DFT results

compound & theory & remark & result \\
\hline
non-crystalline Al$_2$O$_3$-P$_2$O$_5$ (molar ratio 75:25) & r2SCAN with HSE06's shift & a learned potential made the glass & calculated optical band gap E$_g$ from the Tauc plot 6.36 eV; refractive index at 633 nm 1.612 \\
non-crystalline Al$_{0.6}$Si$_{0.26}$B$_{0.14}$O$_{0.94}$N$_{0.46}$ & r2SCAN with HSE06's shift & a learned potential made the glass & calculated optical band gap E$_g$ from the Tauc plot 5.11 eV; refractive index at 633 nm 1.765 \\
non-crystalline Te$_{53}$Ge$_{25}$S$_{17}$Sb$_5$ & r2SCAN with HSE06's shift & a learned potential made the glass & refractive index at 1550 nm 3.659 \\
amorphous Hf52Zr29Al19 oxide & r2SCAN+rVV10 & a learned potential made the glass & mass per unit volume 7.290 g/cm^3; Young's modulus 138 GPa; average cation coordination 6.04; avg. bond length 2.066 angstrom; formation energy per atom (E$_{form}$) -3.61 eV atom⁻¹ \\